Simulation summary

* Sc2GaAlN4 [I-4], +0.8% biaxial strain in the (001) plane: r2SCAN strain normal to the (001) plane -1.281 %
* InGa4P5 [R3m]: LDA computed smallest direct gap 1.100 eV